DD-r2SCAN + one-dimensional multiphonon theory with HSE06 coupling run on beta-Si3N4, C_{Si}-B_{Si}, spin-polarized, total moment 0 μB at charge state -1 and 1 μB at charge state -2 (remark: the pair isn't bound at some charges; from an extrapolated curve; such values missed their lab check badly, and real capture can be far faster) finished: direct multiphonon capture cross-section at 300 K (electron capture at charge -1) = 1.9e-18 cm²
DD-r2SCAN + one-dimensional multiphonon theory with HSE06 coupling run on alpha-Al2O3 (R-3c), V_{O}-C_{Al}, spin state with total moment 0 μB for defect charge +3 and 1 μB for defect charge +2, metastable form of the defect at charge +3 (remark: one charge is never the lowest (negative U); the carrier changes its orbital on the way; from an extrapolated curve; other routes probably dominate; such values missed their lab check badly, and real capture can be far faster) finished: direct multiphonon capture cross-section at 300 K (electron capture at charge +3) = 4.2e-22 cm²
HISS + one-dimensional multiphonon theory with HSE06 coupling run on monoclinic HfO2 (P21/c), W on Hf's site next to a vacancy of O, on the O site with 3 Hf neighbours at a mean 2.08 Å, net spin 2 μB at charge +2 and 1 μB at charge +1, in a metastable form at charge +2 and +1 (remark: from an extrapolated curve; other routes probably dominate; such values missed their lab check badly, and real capture can be far faster) finished: direct multiphonon capture cross-section at 300 K (electron capture at charge +2) = 1.4e-20 cm²
HISS + one-dimensional multiphonon theory with HSE06 coupling run on GaN, Sc_{Ga}-Li_{Ga}, spin-polarized, total moment 2 μB at charge state 0 and 1 μB at charge state -1 (remark: the spin is unsure; from an extrapolated curve; near or past the s-wave limit, so it only shows fast capture; such values missed their lab check badly, and real capture can be far faster) finished: direct multiphonon capture cross-section at 300 K (hole capture at charge -1) = 2.3e-13 cm²
HSE06 + one-dimensional multiphonon theory run on 4H-SiC (P63mc), Mg_{Si}-Mg_{Si}, Si h site and Si k site, spin polarization 2 μB at q=0, 3 μB at q=-1, metastable atomic arrangement at q=0 (remark: may be a broken-symmetry spin state; the spin is unsure; from an extrapolated curve; near or past the s-wave limit, so it only shows fast capture; such values missed their lab check badly, and real capture can be far faster) finished: direct multiphonon capture cross-section at 300 K (hole capture at charge -1) = 9.3e-14 cm², direct multiphonon capture cross-section at 150 K (hole capture at charge -1) = 1.6e-13 cm², direct multiphonon capture cross-section at 450 K (hole capture at charge -1) = 7.6e-14 cm², direct multiphonon capture coefficient at 300 K (hole capture at charge -1) = 8.5e-07 cm³/s, activation energy of the capture cross-section near 300 K (hole capture at charge -1) = -0.02 eV
HISS + one-dimensional multiphonon theory with HSE06 coupling run on rutile TiO2 (P42/mnm), point defect Ga_{Ti}, spin-polarized, total moment 2 μB at charge state +1 and 1 μB at charge state 0 (remark: depends on the cell's size; from an extrapolated curve; other routes probably dominate; such values missed their lab check badly, and real capture can be far faster) finished: direct multiphonon capture cross-section at 300 K (electron capture at charge +1) = 2.6e-24 cm²
HSE06 + one-dimensional multiphonon theory run on ZrHfO4 (Pc), point defect N_{O}, O site, 2 Hf + 1 Zr neighbours at a mean 2.11 Å, net moment 1 μB at charge 0 and 0 μB at charge -1, metastable form at charge -1 (remark: one charge is never the lowest (negative U); such values missed their lab check badly, and real capture can be far faster) finished: direct multiphonon capture cross-section at 300 K (electron capture at charge 0) = 1.3e-24 cm², direct multiphonon capture cross-section at 450 K (electron capture at charge 0) = 4e-23 cm², direct multiphonon capture coefficient at 300 K (electron capture at charge 0) = 1.1e-17 cm³/s
r2SCAN + one-dimensional multiphonon theory with HSE06 coupling run on AlN, point defect As_{N}, spin-polarized, total moment 2 μB at charge state +2 and 1 μB at charge state +1 (remark: the spin is unsure; other routes probably dominate; such values missed their lab check badly, and real capture can be far faster) finished: direct multiphonon capture cross-section at 300 K (hole capture at charge +1) = 4e-22 cm²
r2SCAN + one-dimensional multiphonon theory with HSE06 coupling run on diamond cubic Si (Fd-3m), Au on Si's site next to interstitial Li, net spin 2 μB at charge 0 and 1 μB at charge -1 (remark: the spin is unsure; from an extrapolated curve; other routes probably dominate; such values missed their lab check badly, and real capture can be far faster) finished: direct multiphonon capture cross-section at 300 K (hole capture at charge -1) = 4.3e-22 cm²
r2SCAN + one-dimensional multiphonon theory with HSE06 coupling run on bixbyite In2O3 (Ia-3), N on O's site, net spin 2 μB at charge +3 and 1 μB at charge +2 (remark: from an extrapolated curve; such values missed their lab check badly, and real capture can be far faster) finished: direct multiphonon capture cross-section at 300 K (electron capture at charge +3) = 1.5e-14 cm²
r2SCAN + one-dimensional multiphonon theory with HSE06 coupling run on GaAs, H_{i}-Ga_{As}, spin-polarized, total moment 0 μB at charge state +1 and 1 μB at charge state 0 (remark: the spin is unsure; such values missed their lab check badly, and real capture can be far faster) finished: direct multiphonon capture cross-section at 300 K (hole capture at charge 0) = 1.1e-14 cm²
HSE06 + one-dimensional multiphonon theory run on β-Ga2O3 (C2/m), vanadium atom occupying a Ga lattice site, on Ga bonded to 4 O at 1.84 Å on average, magnetization 0 μB per cell at charge +2 and 1 μB per cell at charge +1, not the lowest-energy form at charge +1 (remark: other routes probably dominate; such values missed their lab check badly, and real capture can be far faster) finished: direct multiphonon capture cross-section at 300 K (electron capture at charge +2) = 3.2e-16 cm², direct multiphonon capture cross-section at 150 K (electron capture at charge +2) = 2.9e-16 cm², direct multiphonon capture cross-section at 450 K (electron capture at charge +2) = 4.5e-16 cm², direct multiphonon capture coefficient at 300 K (electron capture at charge +2) = 7.1e-09 cm³/s, activation energy of the capture cross-section near 300 K (electron capture at charge +2) = 0.02 eV
DD-r2SCAN + one-dimensional multiphonon theory with HSE06 coupling run on ZnGaInO4 (P2/m), O_{i}-Hf_{In}, cation-ordered model, 6-fold O-coordinated In site, mean neighbour distance 2.19 Å, spin moment 1 μB at charge 0 and 0 μB at charge -1 (remark: one charge is never the lowest (negative U); other routes probably dominate; such values missed their lab check badly, and real capture can be far faster) finished: direct multiphonon capture cross-section at 300 K (electron capture at charge 0) = 2.3e-18 cm², direct multiphonon capture cross-section at 300 K (hole capture at charge -1) = 1.2e-20 cm²
HSE06 + one-dimensional multiphonon theory run on quartz (SiO2) (P3221), C_{O}-As_{Si}, spin-polarized, total moment 1 μB at charge state 0 and 0 μB at charge state -1 (remark: it has rearranged away from the named sites; depends on where the coupling is taken; such values missed their lab check badly, and real capture can be far faster) finished: direct multiphonon capture cross-section at 300 K (electron capture at charge 0) = 9.5e-19 cm², direct multiphonon capture cross-section at 150 K (electron capture at charge 0) = 4.7e-19 cm², direct multiphonon capture cross-section at 450 K (electron capture at charge 0) = 2.3e-18 cm², direct multiphonon capture coefficient at 300 K (electron capture at charge 0) = 1.6e-11 cm³/s, activation energy of the capture cross-section near 300 K (electron capture at charge 0) = 0.05 eV
HISS + one-dimensional multiphonon theory with HSE06 coupling run on Si2N2O (Cmc21), point defect Ni_{Si}, spin-polarized, total moment 5 μB at charge state +1 and 4 μB at charge state 0 (remark: the spin is unsure; near or past the s-wave limit, so it only shows fast capture; such values missed their lab check badly, and real capture can be far faster) finished: direct multiphonon capture cross-section at 300 K (hole capture at charge 0) = 3.4e-14 cm²
HISS + one-dimensional multiphonon theory with HSE06 coupling run on Ge, V_{Ge}-P_{Ge}, spin-polarized, total moment 1 μB at charge state -2 and 0 μB at charge state -3 (remark: other routes probably dominate; such values missed their lab check badly, and real capture can be far faster) finished: direct multiphonon capture cross-section at 300 K (electron capture at charge -2) = 9e-17 cm²
r2SCAN + one-dimensional multiphonon theory with HSE06 coupling run on antiferrodistortive TiSrO3, point defect Rh_{Ti}, spin-polarized, total moment 2 μB at charge state +1 and 1 μB at charge state 0 (remark: the carrier changes its orbital on the way; depends on the cell's size; may include a distortion of the host itself; from an extrapolated curve; other routes probably dominate; such values missed their lab check badly, and real capture can be far faster) finished: direct multiphonon capture cross-section at 300 K (electron capture at charge +1) = 1.8e-19 cm²